Computed values

BEEF-vdW run on Eu2BiSb2 (space group Immm), +2% uniaxial strain along [010] finished: density of states within about 0.2 eV of the Fermi level = 1.310 states/eV per atom, spin polarisation near the Fermi level = 74.04 %, largest spin moment on one atom = 6.567 μB